Calculated properties

hydroxylated ZrO₂(-111) in the monoclinic phase, with 4.5 bridging OH/nm², RuO4 adsorbed, 1.33 nm² supercell, gas pressure 10 Pa; transition-state theory on HSE06-D3(BJ)//r2SCAN+rVV10 (remark: not checked against measurements; includes a rearrangement of the surface); log10 of the equilibrium fractional coverage by the intact molecule at 250 °C, ignoring reactions: -1.5
Si₂H₆ adsorbed on Mo(110) already carrying 8.0 O adatoms per square nanometre, cell cross-section 1.12 nm^2; r2SCAN+rVV10//rev-vdW-DF2 (remark: the same calculation in rev-vdW-DF2 missed its lab check on clean surfaces; the layer rearranges into a higher form than its reference, and a lower one may exist; an adsorbate has partly split; an adsorbed state may be short-lived; it may split as it lands); ΔE_ads (negative for stable adsorption): -2.66 eV
TiN(001)/m-HfO₂(010)/TiN(001) stack with 7.5 extra O atoms per nm², Hf atom (bonded to 7 O at 2.04 to 2.38 Å; 2.1 Å from the defect's centre; 3.2 Å into the monoclinic HfO2(010) from the electrode's outer plane) at an O vacancy (2.1 Å into the monoclinic HfO2(010) from the electrode's outer plane) in a stack; r2SCAN ΔSCF (remark: atoms' shifts narrowly missed their lab check; one small model of the interface; includes a wider rearrangement of the stack; the shift's zero is unsure by a few tenths of an eV; the frozen core made Hf's shifts 21% too large in test molecules); Hf 4f binding energy shift referenced to the average in defect-free monoclinic HfO₂(010) at 3–5.5 Å from the metal: 0.39 eV
NbSi₂ [P6₂22], hop of a host Si atom into an adjacent Si vacancy, 2.64 Å hop along (0.32, 0.63, 0) in fractional coordinates; r2SCAN + a wind-force scattering model (remark: this method missed its lab check; the calculated sign isn't robust; its sign is often wrong in transition metals); electron-wind coefficient K = Z*_wind ρ for current along the jump (negative for a push along the electron flow): 17 micro-ohm cm
gas-phase dissociative electron attachment e⁻ + ZnMe2(SMe2) → ZnMe(SMe2)⁻ (as loosely held pieces) + CH3; PBE0-D3(BJ)//ωB97X-D3(BJ) (remark: not checked against measurements); E_th (thermochemical, 0 K): 2.29 eV
free-standing (100) slab of antipolar orthorhombic (Pbca) Hf₀.₅Zr₀.₅O₂ with 12 cation layers, indexing cell: 10.0 × 5.2 × 5.1 Å, cation order: alternating Hf/Zr planes, adsorbates: none; one-shot HSE06 on r2SCAN+rVV10 orbitals and geometries (remark: not checked against measurements); γ_surf (mean of both faces): 1.85 J/m2; energy with respect to the bulk monoclinic (P21/c) phase: 309.4 meV per cation; total energy of the corresponding bulk phase relative to the bulk m-phase (P21/c): 54.8 meV per cation
bare m-HfO₂(-111) surface, surface O atom (bonded to 3 Hf; 0.5 Å below the surface's top heavy atom; one of 6 alike); PBEsol ΔSCF on r2SCAN+rVV10 geometries (remark: its lab check passed, but had no case like this); O 1s core-electron binding energy (CEBE) relative to vacuum after calibration to a single measured line: 535.34 eV; ΔBE(O 1s) vs. the substrate peak: -0.31 eV
ZrO₂ in the tetragonal P42/nmc structure with Gd replacing 6.25% of the cations and F replacing 3.12% of the anions, fully relaxed, single Zr₃₀Gd₂O₆₂F₂ SQS; DFT-PBEsol (remark: not checked against measurements); smallest of the three pseudocubic lattice parameters: 5.094 Å; pseudocubic lattice parameter b_pc, with a_pc ≤ b_pc ≤ c_pc: 5.103 Å; largest of the three pseudocubic cell lengths: 5.195 Å
the first transition state in the aqueous cleavage of the B-O bond of B(OH)2-OSi(OH)3 (a cluster model of borosilicate glass) by water (helped by ethylenediamine), 3 further explicit waters, etchant at 1 mol/L, associative path; at this point: B-O forms; ωB97M-V/SMD//B3LYP-D4; bond order (Wiberg) of the B–O linkage to the departing fragment: 0.90; charge of the central B in Knizia's intrinsic atomic orbital scheme: 0.91 e; IAO-derived partial atomic charge on the O being displaced: -0.89 e; Wiberg index of the developing B···O bond: 0.30
diamond cubic Si [Fd-3m], aluminum-vacancy complex, 0 charge state, S = 1/2, approximate C2h symmetry; DFT-HSE06 (remark: sensitive to the k-mesh); total net spin on aluminum atoms: 0.01 electrons; total net spin on silicon atoms: 0.99 electrons
Ge(100)-(2×1), with one SH and one H on each dimer, and every SH on the same side of the row, recoil ejection of Ge(SH) from the surface, COM kick to Ge(SH) along the outward normal, E_recoil = 6.926 eV, 3 Ge-Ge bonds to slab, group's Ge at depth 2.38 Å from topmost atom, A_cell = 1.28 nm², T = 0 K, one run; r2SCAN molecular dynamics; potential energy change at 173.52 fs: 5.31 eV; potential energy change at 219.72 fs: 5.44 eV
wurtzite GaN with Y on 41.7% of the cation sites, stress-free, one quasi-random Ga28Y20N48 cell, single domain; DFT-HSE06 (remark: not checked against measurements); piezoelectric tensor component e33: 2.03 C m⁻²; piezoelectric tensor component e31: -0.63 C m⁻²; piezoelectric tensor component e15: -0.33 C m⁻²; e31,eff of a substrate-clamped thin film: -1.90 C m⁻²
a-SiCN:H (39 at.% H, Si₃₆N₂₂C₂₈H₅₄), reaction Si-H + NH3 → Si-NH2 + H2 of one molecule with one Si-H bond, at one 1.47 Å bond picked as typical, with the attacked Si bonded to 1 H and 3 N, and the leaving H to 1 Si, with the molecule beside it, before it reacts; r2SCAN+rVV10 (remark: the glass is a bond-switching model); QTAIM charge of the attacked Si center: 2.98 e; q_Bader(leaving H): -0.67 e; q_Bader(N of the molecule): -1.17 e; Bader charge of the transferred hydrogen: 0.40 e
initially bare AlN(10-10), after adsorbing 6.5 H per nm², reaction 1/2 H2(g) → H(surface), 0.93 nm² cell; RPBE//r2SCAN+rVV10 (remark: not checked against measurements); average reaction energy from zero to this coverage: -0.72 eV; mean reaction energy between 4.3 nm⁻² and this coverage: -0.60 eV
gas-phase electron-impact dissociative ionization SnFBr + e⁻ → F⁺ + SnBr + 2e⁻; CCSD(T)//ωB97X-D3(BJ) (remark: not checked against measurements); E_th (thermochemical, 0 K): 22.39 eV
IrO₂ [P4₂/mnm], F bound to the O vacancy; DFT-r2SCAN (remark: not checked against measurements); common logarithm of the vacancy content per matrix atom that puts half of the F in F–vacancy complexes at 100 °C: -73.6; common logarithm of the vacancy content per matrix atom that puts half of the F in F–vacancy complexes at 400 °C: -40.8; common logarithm of the vacancy content per matrix atom that puts half of the F in F–vacancy complexes at 800 °C: -25.6
NO adsorbed on Ni(111), cell cross-section 0.85 nm^2; optB88-vdW//rev-vdW-DF2 (remark: not checked against measurements); average adsorption energy per adsorbate at a coverage of 14.2 nm⁻² (negative if bound): -2.10 eV; average adsorption energy per adsorbate at a coverage of 15.3 nm⁻² (negative if bound): -1.99 eV
Si–N bond-breaking reaction of Si(NH₂)₃-NH₂ (a cluster representing silicon nitride) with HF and HCl in water, microsolvated by 3 additional H2O, c(preassociated etchant) = 1 mol/L, competing associative path, not the lowest path found; PBE0-D3(BJ)/SMD//B3LYP-D4 (remark: this method missed its lab check; ωB97M-V's Si-N barriers are far below those from measured etch rates); Gibbs free energy of activation ΔG‡ at 25 °C for the greatest climb from the reactants or any previously reached minimum: 41.2 kJ/mol
gas-phase dissociative ionization e⁻ + RhMe → Rh⁺ + CH3 + 2 e⁻; r2SCAN-D4//ωB97X-D3(BJ) (remark: not checked against measurements; a ground state's spin is unsure; an atom's spin-orbit lowering may be too small); E_th (thermochemical, 0 K): 10.02 eV
glassy InGaZnO₄, Zn atom (bonded to 4 O; 3.88 Å from the defect) at an O vacancy (charge +2; the missing O was bonded to 3 In; nearest metals In at 2.1 Å, In at 2.2 Å, In at 2.2 Å, Zn at 3.0 Å and In at 3.2 Å); HSE06 on r2SCAN geometries (remark: such values missed their lab check; a learned potential made the glass); QCC C_Q for Zn-67: 22.2 MHz
yttrium-doped Al₀.₇₅Sc₀.₂₅N, rocksalt phase, doping level 16.7% of cation sites, fully relaxed, single Al₂₈Sc₁₂Y₈N₄₈ SQS; r2SCAN+rVV10; volume per cation: 20.50 Å3
gaseous Al(OiPr)⁺, doublet, cation of: isopropoxoaluminium; ωB97X-D3(BJ); zero-point vibrational energy: 2.697 eV
aqueous Si(NH₂)(OH)₂-OSiH₃ + HF reaction (Si–O cleavage, silicon oxynitride cluster model), 3 additional explicit waters, etchant concentration 1 mol/L, associative mechanism, alternative to the lowest-energy path located; ωB97M-V/C-PCM//B3LYP-D4 (remark: this method missed its lab check); Gibbs free energy of activation ΔG‡ at 25 °C for the greatest climb from the reactants or any previously reached minimum: 89.1 kJ/mol
gaseous Ca(O2CH), name: (formato)calcium; ωB97X-D3(BJ); zero-point vibrational energy: 0.631 eV; lowest vibrational frequency in the harmonic approximation: 207 1/cm; largest harmonic wavenumber: 3043 1/cm